Relaxed structures from a DFT study of Ir(hfac)(CO)2 adsorbed on Ir(111) precovered with 5.6 CO per nm²

They can include metastable forms and reference structures, such as a clean host or a free molecule. Learned potentials proposed many of the starting structures, and made any amorphous part.

A slab (C16F6HIr151O13), relaxed in rev-vdW-DF2 with the first 100 atoms held:
187
Lattice="13.643 0 0 -6.8215 11.8152 0 0 0 32.5" pbc="T T F"
Ir 1.364 0.788 6
Ir 4.093 0.788 6
Ir 6.821 0.788 6
Ir 9.55 0.788 6
Ir 12.279 0.788 6
Ir 0 3.151 6
Ir 2.729 3.151 6
Ir 5.457 3.151 6
Ir 8.186 3.151 6
Ir 10.914 3.151 6
Ir -1.364 5.514 6
Ir 1.364 5.514 6
Ir 4.093 5.514 6
Ir 6.822 5.514 6
Ir 9.55 5.514 6
Ir -2.729 7.877 6
Ir 0 7.877 6
Ir 2.729 7.877 6
Ir 5.457 7.877 6
Ir 8.186 7.877 6
Ir -4.093 10.24 6
Ir -1.364 10.24 6
Ir 1.364 10.24 6
Ir 4.093 10.24 6
Ir 6.822 10.24 6
Ir 0 0 8.228
Ir 2.729 0 8.228
Ir 5.457 0 8.228
Ir 8.186 0 8.228
Ir 10.914 0 8.228
Ir -1.364 2.363 8.228
Ir 1.364 2.363 8.228
Ir 4.093 2.363 8.228
Ir 6.822 2.363 8.228
Ir 9.55 2.363 8.228
Ir -2.729 4.726 8.228
Ir 0 4.726 8.228
Ir 2.729 4.726 8.228
Ir 5.457 4.726 8.228
Ir 8.186 4.726 8.228
Ir -4.093 7.089 8.228
Ir -1.364 7.089 8.228
Ir 1.364 7.089 8.228
Ir 4.093 7.089 8.228
Ir 6.821 7.089 8.228
Ir -5.457 9.452 8.228
Ir -2.729 9.452 8.228
Ir 0 9.452 8.228
Ir 2.729 9.452 8.228
Ir 5.457 9.452 8.228
Ir 0 1.575 10.456
Ir 2.729 1.575 10.456
Ir 5.457 1.575 10.456
Ir 8.186 1.575 10.456
Ir 10.914 1.575 10.456
Ir -1.364 3.938 10.456
Ir 1.364 3.938 10.456
Ir 4.093 3.938 10.456
Ir 6.822 3.938 10.456
Ir 9.55 3.938 10.456
Ir -2.729 6.301 10.456
Ir 0 6.301 10.456
Ir 2.729 6.301 10.456
Ir 5.457 6.301 10.456
Ir 8.186 6.301 10.456
Ir -4.093 8.665 10.456
Ir -1.364 8.665 10.456
Ir 1.364 8.665 10.456
Ir 4.093 8.665 10.456
Ir 6.821 8.665 10.456
Ir -5.457 11.027 10.456
Ir -2.729 11.027 10.456
Ir 0 11.027 10.456
Ir 2.729 11.027 10.456
Ir 5.457 11.027 10.456
Ir 1.364 0.788 12.684
Ir 4.093 0.788 12.684
Ir 6.821 0.788 12.684
Ir 9.55 0.788 12.684
Ir 12.279 0.788 12.684
Ir 0 3.151 12.684
Ir 2.729 3.151 12.684
Ir 5.457 3.151 12.684
Ir 8.186 3.151 12.684
Ir 10.914 3.151 12.684
Ir -1.364 5.514 12.684
Ir 1.364 5.514 12.684
Ir 4.093 5.514 12.684
Ir 6.822 5.514 12.684
Ir 9.55 5.514 12.684
Ir -2.729 7.877 12.684
Ir 0 7.877 12.684
Ir 2.729 7.877 12.684
Ir 5.457 7.877 12.684
Ir 8.186 7.877 12.684
Ir -4.093 10.24 12.684
Ir -1.364 10.24 12.684
Ir 1.364 10.24 12.684
Ir 4.093 10.24 12.684
Ir 6.822 10.24 12.684
Ir 0.006 0.022 14.888
Ir 2.734 0.015 14.889
Ir 5.465 0.011 14.909
Ir 8.188 -0.001 14.902
Ir -1.358 2.369 14.89
Ir 1.362 2.355 14.926
Ir 4.102 2.363 14.947
Ir 6.809 2.371 14.92
Ir 9.538 2.379 14.897
Ir 0.008 4.74 14.9
Ir 2.744 4.709 14.888
Ir 10.898 4.722 14.889
Ir -1.358 7.087 14.903
Ir 1.368 7.08 14.878
Ir 4.113 7.072 14.894
Ir 9.539 7.081 14.89
Ir -0.006 9.445 14.913
Ir 5.468 9.442 14.879
Ir 8.175 9.444 14.889
Ir -2.728 9.453 14.894
Ir 2.731 9.45 14.891
Ir 4.062 11.799 14.922
Ir 5.464 4.719 14.956
Ir 8.188 4.727 14.955
Ir 6.825 7.086 14.953
Ir 10.903 1.565 17.039
Ir -1.333 3.99 17.045
Ir -2.71 6.295 17.039
Ir 2.713 6.294 17.033
Ir 1.384 8.637 17.025
Ir -4.076 8.694 17.038
Ir 4.096 8.663 17.023
Ir -5.455 11.026 17.034
Ir -2.725 10.997 17.045
Ir 5.464 11.038 17.026
Ir 8.214 1.557 17.054
Ir 1.331 3.983 17.057
Ir 0.006 11.012 17.08
Ir 0.026 6.354 17.239
Ir -1.426 8.67 17.175
Ir 2.685 1.539 17.273
Ir 5.476 1.517 17.285
Ir -0.052 1.588 17.295
Ir 6.843 3.913 17.254
Ir 9.616 3.912 17.297
Ir 4.04 3.954 17.271
Ir 5.418 6.343 17.28
Ir 8.24 6.344 17.276
Ir 6.827 8.739 17.302
Ir 2.78 11.009 17.351
C 2.508 1.226 19.091
C 5.433 1.304 19.114
C -0.416 1.647 19.11
C 9.979 3.794 19.109
C 3.807 3.94 19.107
C 6.882 3.914 19.103
C 8.447 6.463 19.11
C 5.241 6.551 19.111
C 0.138 7.383 19.146
O 1.197 8.348 19.079
C 6.858 9.107 19.117
C 3.241 10.652 19.201
C -1.217 8.046 19.271
H -2.003 7.298 19.448
Ir 1.162 10.448 19.493
O 4.06 10.561 20.049
F -3.792 9.154 20.118
C 8.13 0.33 20.159
O 2.379 1.006 20.218
O -0.668 1.694 20.236
O 10.227 3.736 20.236
F 1.673 5.898 20.243
C -1.393 9.159 20.173
O 6.892 9.344 20.247
O 5.365 1.164 20.261
O 3.678 3.905 20.255
O 6.892 3.938 20.258
C 0.454 6.466 20.338
O 8.581 6.534 20.256
O 5.122 6.697 20.251
F -0.466 5.482 20.459
O -0.568 10.054 20.507
O 8.315 1.354 20.659
C -2.728 9.25 20.955
F 0.435 7.182 21.497
F -2.832 10.392 21.634
F -2.791 8.215 21.822

A slab (C16F6HIr151O13), relaxed in rev-vdW-DF2 with the first 100 atoms held:
187
Lattice="13.643 0 0 -6.8215 11.8152 0 0 0 32.5" pbc="T T F"
Ir 1.364 0.788 6
Ir 4.093 0.788 6
Ir 6.821 0.788 6
Ir 9.55 0.788 6
Ir 12.279 0.788 6
Ir 0 3.151 6
Ir 2.729 3.151 6
Ir 5.457 3.151 6
Ir 8.186 3.151 6
Ir 10.914 3.151 6
Ir -1.364 5.514 6
Ir 1.364 5.514 6
Ir 4.093 5.514 6
Ir 6.822 5.514 6
Ir 9.55 5.514 6
Ir -2.729 7.877 6
Ir 0 7.877 6
Ir 2.729 7.877 6
Ir 5.457 7.877 6
Ir 8.186 7.877 6
Ir -4.093 10.24 6
Ir -1.364 10.24 6
Ir 1.364 10.24 6
Ir 4.093 10.24 6
Ir 6.822 10.24 6
Ir 0 0 8.228
Ir 2.729 0 8.228
Ir 5.457 0 8.228
Ir 8.186 0 8.228
Ir 10.914 0 8.228
Ir -1.364 2.363 8.228
Ir 1.364 2.363 8.228
Ir 4.093 2.363 8.228
Ir 6.822 2.363 8.228
Ir 9.55 2.363 8.228
Ir -2.729 4.726 8.228
Ir 0 4.726 8.228
Ir 2.729 4.726 8.228
Ir 5.457 4.726 8.228
Ir 8.186 4.726 8.228
Ir -4.093 7.089 8.228
Ir -1.364 7.089 8.228
Ir 1.364 7.089 8.228
Ir 4.093 7.089 8.228
Ir 6.821 7.089 8.228
Ir -5.457 9.452 8.228
Ir -2.729 9.452 8.228
Ir 0 9.452 8.228
Ir 2.729 9.452 8.228
Ir 5.457 9.452 8.228
Ir 0 1.575 10.456
Ir 2.729 1.575 10.456
Ir 5.457 1.575 10.456
Ir 8.186 1.575 10.456
Ir 10.914 1.575 10.456
Ir -1.364 3.938 10.456
Ir 1.364 3.938 10.456
Ir 4.093 3.938 10.456
Ir 6.822 3.938 10.456
Ir 9.55 3.938 10.456
Ir -2.729 6.301 10.456
Ir 0 6.301 10.456
Ir 2.729 6.301 10.456
Ir 5.457 6.301 10.456
Ir 8.186 6.301 10.456
Ir -4.093 8.665 10.456
Ir -1.364 8.665 10.456
Ir 1.364 8.665 10.456
Ir 4.093 8.665 10.456
Ir 6.821 8.665 10.456
Ir -5.457 11.027 10.456
Ir -2.729 11.027 10.456
Ir 0 11.027 10.456
Ir 2.729 11.027 10.456
Ir 5.457 11.027 10.456
Ir 1.364 0.788 12.684
Ir 4.093 0.788 12.684
Ir 6.821 0.788 12.684
Ir 9.55 0.788 12.684
Ir 12.279 0.788 12.684
Ir 0 3.151 12.684
Ir 2.729 3.151 12.684
Ir 5.457 3.151 12.684
Ir 8.186 3.151 12.684
Ir 10.914 3.151 12.684
Ir -1.364 5.514 12.684
Ir 1.364 5.514 12.684
Ir 4.093 5.514 12.684
Ir 6.822 5.514 12.684
Ir 9.55 5.514 12.684
Ir -2.729 7.877 12.684
Ir 0 7.877 12.684
Ir 2.729 7.877 12.684
Ir 5.457 7.877 12.684
Ir 8.186 7.877 12.684
Ir -4.093 10.24 12.684
Ir -1.364 10.24 12.684
Ir 1.364 10.24 12.684
Ir 4.093 10.24 12.684
Ir 6.822 10.24 12.684
Ir 0 0.006 14.866
Ir 2.74 0.016 14.887
Ir 5.467 0.01 14.91
Ir 8.195 0.007 14.908
Ir 1.376 2.368 14.89
Ir 4.098 2.362 14.949
Ir 6.819 2.367 14.928
Ir 9.554 2.364 14.935
Ir 12.266 2.369 14.894
Ir -0.002 4.742 14.904
Ir 2.747 4.713 14.882
Ir 8.18 4.727 14.946
Ir 10.899 4.715 14.891
Ir -1.361 7.088 14.904
Ir 1.366 7.081 14.876
Ir 4.112 7.074 14.892
Ir 6.821 7.085 14.947
Ir 9.536 7.077 14.894
Ir -0.008 9.447 14.914
Ir 5.462 9.446 14.879
Ir 8.176 9.44 14.884
Ir -2.731 9.453 14.895
Ir 2.729 9.451 14.894
Ir 4.059 11.809 14.933
Ir 5.466 4.718 14.957
Ir 0.002 1.578 17.032
Ir 1.327 3.969 17.047
Ir -2.714 6.299 17.041
Ir 2.71 6.292 17.031
Ir 1.377 8.629 17.023
Ir -4.078 8.694 17.039
Ir 4.096 8.658 17.02
Ir -5.46 11.038 17.033
Ir -2.732 11.002 17.047
Ir 5.49 11.043 17.025
Ir 8.199 1.552 17.072
Ir -1.321 3.985 17.058
Ir 0.003 11.013 17.081
Ir 0.025 6.344 17.239
Ir -1.433 8.671 17.178
Ir 5.467 1.513 17.287
Ir 2.659 1.55 17.296
Ir 10.968 1.57 17.301
Ir 6.836 3.909 17.252
Ir 9.603 3.941 17.279
Ir 4.035 3.953 17.272
Ir 5.409 6.345 17.283
Ir 8.228 6.349 17.267
Ir 6.826 8.745 17.301
Ir 2.773 10.988 17.355
C 5.352 1.303 19.116
C 2.271 1.373 19.1
C 11.316 1.471 19.114
C 6.827 3.875 19.102
C 3.797 3.955 19.108
C 9.867 4.01 19.109
C 8.246 6.45 19.111
C 5.181 6.581 19.106
C 0.134 7.37 19.149
O 1.185 8.341 19.078
C 6.883 9.137 19.112
C 3.2 10.473 19.186
C -1.222 8.015 19.27
H -2.009 7.268 19.437
Ir 1.135 10.434 19.489
O 4.005 10.229 20.018
C 8.112 0.323 20.135
C -1.441 9.173 20.089
O 1.999 1.268 20.218
O 11.556 1.396 20.242
O 10.054 4.068 20.248
O 5.021 6.748 20.238
O 6.944 9.396 20.236
O 5.248 1.177 20.261
O 3.662 3.932 20.254
O 6.796 3.873 20.256
F 1.678 5.901 20.253
C 0.454 6.457 20.343
O 8.215 6.493 20.265
F -3.755 8.546 20.254
F -0.458 5.466 20.462
O -0.625 10.073 20.456
O 8.292 1.357 20.619
F -3.258 10.643 20.578
C -2.821 9.383 20.749
F 0.423 7.176 21.5
F -2.707 9.146 22.071

A slab (C16F6HIr151O13), relaxed in rev-vdW-DF2 with the first 100 atoms held:
187
Lattice="13.643 0 0 -6.8215 11.8152 0 0 0 32.5" pbc="T T F"
Ir 1.364 0.788 6
Ir 4.093 0.788 6
Ir 6.821 0.788 6
Ir 9.55 0.788 6
Ir 12.279 0.788 6
Ir 0 3.151 6
Ir 2.729 3.151 6
Ir 5.457 3.151 6
Ir 8.186 3.151 6
Ir 10.914 3.151 6
Ir -1.364 5.514 6
Ir 1.364 5.514 6
Ir 4.093 5.514 6
Ir 6.822 5.514 6
Ir 9.55 5.514 6
Ir -2.729 7.877 6
Ir 0 7.877 6
Ir 2.729 7.877 6
Ir 5.457 7.877 6
Ir 8.186 7.877 6
Ir -4.093 10.24 6
Ir -1.364 10.24 6
Ir 1.364 10.24 6
Ir 4.093 10.24 6
Ir 6.822 10.24 6
Ir 0 0 8.228
Ir 2.729 0 8.228
Ir 5.457 0 8.228
Ir 8.186 0 8.228
Ir 10.914 0 8.228
Ir -1.364 2.363 8.228
Ir 1.364 2.363 8.228
Ir 4.093 2.363 8.228
Ir 6.822 2.363 8.228
Ir 9.55 2.363 8.228
Ir -2.729 4.726 8.228
Ir 0 4.726 8.228
Ir 2.729 4.726 8.228
Ir 5.457 4.726 8.228
Ir 8.186 4.726 8.228
Ir -4.093 7.089 8.228
Ir -1.364 7.089 8.228
Ir 1.364 7.089 8.228
Ir 4.093 7.089 8.228
Ir 6.821 7.089 8.228
Ir -5.457 9.452 8.228
Ir -2.729 9.452 8.228
Ir 0 9.452 8.228
Ir 2.729 9.452 8.228
Ir 5.457 9.452 8.228
Ir 0 1.575 10.456
Ir 2.729 1.575 10.456
Ir 5.457 1.575 10.456
Ir 8.186 1.575 10.456
Ir 10.914 1.575 10.456
Ir -1.364 3.938 10.456
Ir 1.364 3.938 10.456
Ir 4.093 3.938 10.456
Ir 6.822 3.938 10.456
Ir 9.55 3.938 10.456
Ir -2.729 6.301 10.456
Ir 0 6.301 10.456
Ir 2.729 6.301 10.456
Ir 5.457 6.301 10.456
Ir 8.186 6.301 10.456
Ir -4.093 8.665 10.456
Ir -1.364 8.665 10.456
Ir 1.364 8.665 10.456
Ir 4.093 8.665 10.456
Ir 6.821 8.665 10.456
Ir -5.457 11.027 10.456
Ir -2.729 11.027 10.456
Ir 0 11.027 10.456
Ir 2.729 11.027 10.456
Ir 5.457 11.027 10.456
Ir 1.364 0.788 12.684
Ir 4.093 0.788 12.684
Ir 6.821 0.788 12.684
Ir 9.55 0.788 12.684
Ir 12.279 0.788 12.684
Ir 0 3.151 12.684
Ir 2.729 3.151 12.684
Ir 5.457 3.151 12.684
Ir 8.186 3.151 12.684
Ir 10.914 3.151 12.684
Ir -1.364 5.514 12.684
Ir 1.364 5.514 12.684
Ir 4.093 5.514 12.684
Ir 6.822 5.514 12.684
Ir 9.55 5.514 12.684
Ir -2.729 7.877 12.684
Ir 0 7.877 12.684
Ir 2.729 7.877 12.684
Ir 5.457 7.877 12.684
Ir 8.186 7.877 12.684
Ir -4.093 10.24 12.684
Ir -1.364 10.24 12.684
Ir 1.364 10.24 12.684
Ir 4.093 10.24 12.684
Ir 6.822 10.24 12.684
Ir -0.003 0.029 14.897
Ir 2.728 0.009 14.881
Ir 5.472 0.006 14.898
Ir 1.382 2.355 14.927
Ir 4.095 2.375 14.906
Ir 6.829 2.38 14.905
Ir 9.554 2.372 14.919
Ir 12.274 2.362 14.92
Ir 0.002 4.73 14.904
Ir 2.745 4.712 14.884
Ir 10.903 4.715 14.892
Ir -1.358 7.082 14.899
Ir 1.366 7.08 14.875
Ir 4.111 7.078 14.892
Ir 6.821 7.093 14.948
Ir 9.537 7.082 14.89
Ir -2.728 9.445 14.888
Ir -0.005 9.443 14.906
Ir 8.172 9.448 14.889
Ir 2.727 9.452 14.896
Ir 5.463 9.455 14.883
Ir 1.384 11.814 14.912
Ir 4.069 11.812 14.933
Ir 5.466 4.73 14.953
Ir 8.182 4.73 14.951
Ir 5.485 1.54 17.049
Ir -2.716 6.301 17.035
Ir 2.712 6.292 17.032
Ir 1.374 8.626 17.025
Ir -4.077 8.697 17.037
Ir 4.089 8.662 17.025
Ir -5.447 11.029 17.035
Ir -2.704 11.008 17.041
Ir 5.468 11.033 17.038
Ir 8.174 1.558 17.062
Ir -1.329 3.993 17.058
Ir 1.344 3.985 17.055
Ir -0.026 11.034 17.086
Ir 0.023 6.342 17.224
Ir -1.432 8.667 17.171
Ir 2.757 1.524 17.285
Ir 0.018 1.589 17.274
Ir 10.915 1.561 17.281
Ir 4.048 3.938 17.276
Ir 6.824 3.892 17.262
Ir 9.592 3.953 17.276
Ir 5.411 6.346 17.28
Ir 8.222 6.354 17.269
Ir 6.822 8.746 17.3
Ir 2.741 10.974 17.384
C 3.019 1.098 19.07
C 10.891 1.439 19.12
C 0.128 1.749 19.114
C 3.804 3.912 19.111
C 6.789 3.869 19.111
C 9.858 4.094 19.101
C 8.284 6.542 19.107
C 5.185 6.565 19.106
C 0.11 7.344 19.136
O 1.157 8.321 19.085
C 6.82 9.163 19.107
C 3.11 10.46 19.217
C -1.258 7.986 19.258
H -2.027 7.214 19.408
Ir 1.019 10.412 19.476
C 7.823 0.311 20.11
O 3.865 10.174 20.08
O 3.188 0.809 20.177
O 10.04 4.207 20.238
F 1.655 5.874 20.24
O 5.028 6.722 20.24
C -1.469 9.059 20.197
F -3.849 9.256 20.162
O 6.829 9.44 20.228
O 10.876 1.347 20.273
O 0.218 1.875 20.259
O 3.659 3.88 20.256
O 6.749 3.917 20.265
C 0.429 6.424 20.326
O 8.298 6.665 20.256
F -0.479 5.427 20.436
O -0.685 9.993 20.524
O 7.809 1.346 20.62
C -2.796 9.067 20.999
F 0.389 7.135 21.49
F -2.958 7.874 21.609
F -2.813 10.029 21.92

A slab (C16F6HIr151O13), relaxed in rev-vdW-DF2 with the first 100 atoms held:
187
Lattice="13.643 0 0 -6.8215 11.8152 0 0 0 32.5" pbc="T T F"
Ir 1.364 0.788 6
Ir 4.093 0.788 6
Ir 6.821 0.788 6
Ir 9.55 0.788 6
Ir 12.279 0.788 6
Ir 0 3.151 6
Ir 2.729 3.151 6
Ir 5.457 3.151 6
Ir 8.186 3.151 6
Ir 10.914 3.151 6
Ir -1.364 5.514 6
Ir 1.364 5.514 6
Ir 4.093 5.514 6
Ir 6.822 5.514 6
Ir 9.55 5.514 6
Ir -2.729 7.877 6
Ir 0 7.877 6
Ir 2.729 7.877 6
Ir 5.457 7.877 6
Ir 8.186 7.877 6
Ir -4.093 10.24 6
Ir -1.364 10.24 6
Ir 1.364 10.24 6
Ir 4.093 10.24 6
Ir 6.822 10.24 6
Ir 0 0 8.228
Ir 2.729 0 8.228
Ir 5.457 0 8.228
Ir 8.186 0 8.228
Ir 10.914 0 8.228
Ir -1.364 2.363 8.228
Ir 1.364 2.363 8.228
Ir 4.093 2.363 8.228
Ir 6.822 2.363 8.228
Ir 9.55 2.363 8.228
Ir -2.729 4.726 8.228
Ir 0 4.726 8.228
Ir 2.729 4.726 8.228
Ir 5.457 4.726 8.228
Ir 8.186 4.726 8.228
Ir -4.093 7.089 8.228
Ir -1.364 7.089 8.228
Ir 1.364 7.089 8.228
Ir 4.093 7.089 8.228
Ir 6.821 7.089 8.228
Ir -5.457 9.452 8.228
Ir -2.729 9.452 8.228
Ir 0 9.452 8.228
Ir 2.729 9.452 8.228
Ir 5.457 9.452 8.228
Ir 0 1.575 10.456
Ir 2.729 1.575 10.456
Ir 5.457 1.575 10.456
Ir 8.186 1.575 10.456
Ir 10.914 1.575 10.456
Ir -1.364 3.938 10.456
Ir 1.364 3.938 10.456
Ir 4.093 3.938 10.456
Ir 6.822 3.938 10.456
Ir 9.55 3.938 10.456
Ir -2.729 6.301 10.456
Ir 0 6.301 10.456
Ir 2.729 6.301 10.456
Ir 5.457 6.301 10.456
Ir 8.186 6.301 10.456
Ir -4.093 8.665 10.456
Ir -1.364 8.665 10.456
Ir 1.364 8.665 10.456
Ir 4.093 8.665 10.456
Ir 6.821 8.665 10.456
Ir -5.457 11.027 10.456
Ir -2.729 11.027 10.456
Ir 0 11.027 10.456
Ir 2.729 11.027 10.456
Ir 5.457 11.027 10.456
Ir 1.364 0.788 12.684
Ir 4.093 0.788 12.684
Ir 6.821 0.788 12.684
Ir 9.55 0.788 12.684
Ir 12.279 0.788 12.684
Ir 0 3.151 12.684
Ir 2.729 3.151 12.684
Ir 5.457 3.151 12.684
Ir 8.186 3.151 12.684
Ir 10.914 3.151 12.684
Ir -1.364 5.514 12.684
Ir 1.364 5.514 12.684
Ir 4.093 5.514 12.684
Ir 6.822 5.514 12.684
Ir 9.55 5.514 12.684
Ir -2.729 7.877 12.684
Ir 0 7.877 12.684
Ir 2.729 7.877 12.684
Ir 5.457 7.877 12.684
Ir 8.186 7.877 12.684
Ir -4.093 10.24 12.684
Ir -1.364 10.24 12.684
Ir 1.364 10.24 12.684
Ir 4.093 10.24 12.684
Ir 6.822 10.24 12.684
Ir 2.722 0.012 14.906
Ir 5.459 0.006 14.89
Ir 8.187 0.008 14.896
Ir -1.364 2.369 14.896
Ir 1.373 2.357 14.902
Ir 4.083 2.356 14.906
Ir 6.837 2.374 14.936
Ir 9.539 2.364 14.899
Ir -2.715 4.728 14.927
Ir -0.015 4.726 14.911
Ir 2.728 4.733 14.898
Ir 5.461 4.72 14.899
Ir 8.182 4.717 14.903
Ir -4.087 7.082 14.896
Ir -1.368 7.074 14.907
Ir 1.373 7.091 14.931
Ir 4.076 7.087 14.906
Ir 6.818 7.093 14.895
Ir -2.731 9.449 14.891
Ir 0.009 9.444 14.901
Ir 2.719 9.44 14.906
Ir 8.16 9.444 14.912
Ir 5.461 9.459 14.925
Ir 4.094 11.809 14.899
Ir 6.809 11.803 14.903
Ir 0.006 1.571 17.048
Ir 10.918 1.579 17.045
Ir 5.455 6.301 17.044
Ir 8.19 6.305 17.045
Ir 5.444 1.553 17.069
Ir 1.374 3.934 17.053
Ir 4.09 3.927 17.05
Ir 9.551 3.938 17.059
Ir -0.003 6.298 17.069
Ir -4.079 8.689 17.054
Ir -1.384 8.691 17.061
Ir 4.082 8.665 17.063
Ir -5.445 11.023 17.064
Ir -2.722 11.02 17.066
Ir -0.025 11.036 17.059
Ir 2.727 11.026 17.051
Ir 2.732 1.567 17.317
Ir 8.194 1.56 17.29
Ir -1.346 3.92 17.3
Ir 6.814 3.965 17.297
Ir -2.736 6.334 17.296
Ir 2.739 6.282 17.299
Ir 6.831 8.646 17.287
Ir 1.348 8.692 17.295
Ir 5.448 11.054 17.299
C 8.404 1.502 19.119
C -1.234 3.737 19.135
C 6.817 4.25 19.124
C 2.843 6.114 19.137
C -2.829 6.386 19.134
C 6.714 8.423 19.118
C 1.239 8.8 19.133
C 5.356 11.22 19.138
C 2.674 1.529 19.162
O 2.623 1.496 20.316
O 8.561 1.494 20.265
O -1.162 3.617 20.282
O 6.848 4.468 20.258
O 2.909 6.005 20.285
O -2.883 6.398 20.29
O 6.589 8.269 20.256
O 1.166 8.86 20.286
O 5.295 11.332 20.286
F -4.237 9.258 20.379
O 5.54 2.091 21.387
C -4.205 9.178 21.742
C 5.878 1.077 21.822
O -2.32 10.532 21.999
F 8.915 7.992 22.102
C -2.755 9.352 22.216
F -4.993 10.155 22.223
Ir -0.469 11.237 22.473
F 0.743 6.595 22.626
C -2.074 8.269 22.766
C 8.026 0.062 22.924
H -2.59 7.319 22.861
O 9.071 0.444 23.221
C -0.739 8.354 23.167
O 0.019 9.377 23.158
C -0.022 7.074 23.637
F -0.895 6.106 23.988
F 0.778 7.323 24.687

A slab (C16F6HIr151O13), relaxed in rev-vdW-DF2 with the first 100 atoms held:
187
Lattice="13.643 0 0 -6.8215 11.8152 0 0 0 37.5" pbc="T T F"
Ir 1.364 0.788 6
Ir 4.093 0.788 6
Ir 6.821 0.788 6
Ir 9.55 0.788 6
Ir 12.279 0.788 6
Ir 0 3.151 6
Ir 2.729 3.151 6
Ir 5.457 3.151 6
Ir 8.186 3.151 6
Ir 10.914 3.151 6
Ir -1.364 5.514 6
Ir 1.364 5.514 6
Ir 4.093 5.514 6
Ir 6.822 5.514 6
Ir 9.55 5.514 6
Ir -2.729 7.877 6
Ir 0 7.877 6
Ir 2.729 7.877 6
Ir 5.457 7.877 6
Ir 8.186 7.877 6
Ir -4.093 10.24 6
Ir -1.364 10.24 6
Ir 1.364 10.24 6
Ir 4.093 10.24 6
Ir 6.822 10.24 6
Ir 0 0 8.228
Ir 2.729 0 8.228
Ir 5.457 0 8.228
Ir 8.186 0 8.228
Ir 10.914 0 8.228
Ir -1.364 2.363 8.228
Ir 1.364 2.363 8.228
Ir 4.093 2.363 8.228
Ir 6.822 2.363 8.228
Ir 9.55 2.363 8.228
Ir -2.729 4.726 8.228
Ir 0 4.726 8.228
Ir 2.729 4.726 8.228
Ir 5.457 4.726 8.228
Ir 8.186 4.726 8.228
Ir -4.093 7.089 8.228
Ir -1.364 7.089 8.228
Ir 1.364 7.089 8.228
Ir 4.093 7.089 8.228
Ir 6.821 7.089 8.228
Ir -5.457 9.452 8.228
Ir -2.729 9.452 8.228
Ir 0 9.452 8.228
Ir 2.729 9.452 8.228
Ir 5.457 9.452 8.228
Ir 0 1.575 10.456
Ir 2.729 1.575 10.456
Ir 5.457 1.575 10.456
Ir 8.186 1.575 10.456
Ir 10.914 1.575 10.456
Ir -1.364 3.938 10.456
Ir 1.364 3.938 10.456
Ir 4.093 3.938 10.456
Ir 6.822 3.938 10.456
Ir 9.55 3.938 10.456
Ir -2.729 6.301 10.456
Ir 0 6.301 10.456
Ir 2.729 6.301 10.456
Ir 5.457 6.301 10.456
Ir 8.186 6.301 10.456
Ir -4.093 8.665 10.456
Ir -1.364 8.665 10.456
Ir 1.364 8.665 10.456
Ir 4.093 8.665 10.456
Ir 6.821 8.665 10.456
Ir -5.457 11.027 10.456
Ir -2.729 11.027 10.456
Ir 0 11.027 10.456
Ir 2.729 11.027 10.456
Ir 5.457 11.027 10.456
Ir 1.364 0.788 12.684
Ir 4.093 0.788 12.684
Ir 6.821 0.788 12.684
Ir 9.55 0.788 12.684
Ir 12.279 0.788 12.684
Ir 0 3.151 12.684
Ir 2.729 3.151 12.684
Ir 5.457 3.151 12.684
Ir 8.186 3.151 12.684
Ir 10.914 3.151 12.684
Ir -1.364 5.514 12.684
Ir 1.364 5.514 12.684
Ir 4.093 5.514 12.684
Ir 6.822 5.514 12.684
Ir 9.55 5.514 12.684
Ir -2.729 7.877 12.684
Ir 0 7.877 12.684
Ir 2.729 7.877 12.684
Ir 5.457 7.877 12.684
Ir 8.186 7.877 12.684
Ir -4.093 10.24 12.684
Ir -1.364 10.24 12.684
Ir 1.364 10.24 12.684
Ir 4.093 10.24 12.684
Ir 6.822 10.24 12.684
Ir 2.722 0.015 14.906
Ir 5.459 0.006 14.886
Ir 8.189 0.005 14.893
Ir -1.366 2.371 14.901
Ir 1.371 2.357 14.902
Ir 4.083 2.358 14.903
Ir 6.835 2.372 14.929
Ir 9.535 2.361 14.909
Ir -2.717 4.728 14.933
Ir -0.015 4.727 14.908
Ir 2.728 4.734 14.897
Ir 5.462 4.721 14.901
Ir 8.181 4.715 14.908
Ir -4.09 7.081 14.897
Ir -1.369 7.073 14.905
Ir 1.374 7.093 14.931
Ir 4.077 7.087 14.909
Ir 6.819 7.094 14.897
Ir -2.731 9.449 14.889
Ir 0.011 9.443 14.898
Ir 2.722 9.44 14.907
Ir 8.164 9.446 14.906
Ir 5.466 9.456 14.931
Ir 4.095 11.81 14.901
Ir 6.809 11.803 14.904
Ir 4.088 3.93 17.047
Ir 5.459 6.304 17.049
Ir 8.186 6.298 17.048
Ir 0.004 1.572 17.051
Ir 5.441 1.551 17.061
Ir 10.914 1.581 17.052
Ir 1.373 3.935 17.051
Ir 9.546 3.933 17.07
Ir -0.003 6.301 17.067
Ir -4.076 8.694 17.052
Ir -1.382 8.691 17.056
Ir 4.087 8.663 17.067
Ir -5.443 11.027 17.063
Ir -2.722 11.021 17.063
Ir -0.028 11.031 17.05
Ir 2.73 11.026 17.05
Ir 2.732 1.57 17.314
Ir 8.19 1.553 17.294
Ir -1.349 3.925 17.302
Ir 6.813 3.961 17.301
Ir -2.738 6.334 17.296
Ir 2.738 6.284 17.299
Ir 6.839 8.648 17.295
Ir 1.349 8.692 17.296
Ir 5.448 11.053 17.298
C 8.191 1.32 19.127
C -1.165 3.825 19.134
C 6.714 4.107 19.14
C 2.822 6.116 19.137
C -2.851 6.508 19.127
C 6.942 8.468 19.131
C 1.245 8.833 19.137
C 5.367 11.182 19.14
C 2.707 1.585 19.159
O 8.163 1.148 20.269
O 2.688 1.597 20.314
O -1.025 3.779 20.282
O 6.646 4.204 20.289
O 2.872 6.007 20.287
O -2.928 6.634 20.275
O 7.007 8.348 20.278
O 1.178 8.922 20.286
O 5.319 11.261 20.291
F 9.657 3.624 21.276
F 10.784 1.808 21.732
C 10.194 2.883 22.281
H 10.306 5.556 22.517
F -0.918 7.865 22.734
F 9.178 2.457 23.064
C 11.193 3.704 23.119
C -2.563 5.093 23.119
F -3.041 7.806 23.259
C -1.806 7.439 23.667
O -1.619 2.981 23.76
C -1.685 5.912 23.827
O -0.717 5.56 24.579
F -1.538 8.073 24.82
Ir -0.144 3.648 25.007
C 0.367 1.919 25.39
O 0.687 0.835 25.619
C 1.186 4.258 26.128
O 2.016 4.648 26.826
